DFT results

When tetragonal IrCuAl4 [No. 123] is calculated with TPSS (remark: doubtful: it includes the strain energy of another functional's geometry), the heat of formation is -0.30 eV/atom. When cubic CaNi2Se4 [No. 227] is calculated with r2SCAN (remark: doubtful: it includes the strain energy of another functional's geometry), the heat of formation is -0.61 eV/atom. We ran PBEsol on K2SnCSiO7 [P21/m] and found that its heat of formation is -2.06 eV/atom. We ran MS2 on trigonal Mg6S4SeTe [No. 156] (remark: doubtful: it includes the strain energy of another functional's geometry) and found that its heat of formation is -1.39 eV/atom.